Simulation summary

Q: What does r2SCAN+rVV10 give for ZrNp3Rb3Se8 [R-3m, no. 166]?
A: The electron effective mass for density of states calculations is 0.36 mₑ, the electron effective density of states (Nc) at 300 K is 5.4e+18 per cm³, the energy separation to the next conduction band of the same spin is 0.20 eV, the spin splitting between the conduction band edges is 0.31 eV, the hole effective mass m_h* is 1.2 mₑ and the m_h* (DOS) is 1.9 mₑ.

Task: estimate the r2SCAN+U+rVV10 result for MnBiLiBr6 [P-31c, no. 163].
Answer: electron effective mass for density of states calculations 1.5 mₑ, electron effective density of states (Nc) at 300 K 4.6e+19 per cm³, energy separation to the next conduction band of the same spin 0.02 eV, hole effective mass m_h* 3.9 mₑ, m_h* (DOS) 12 mₑ and valence band effective density of states N_v at 300 K 9.8e+20 per cm³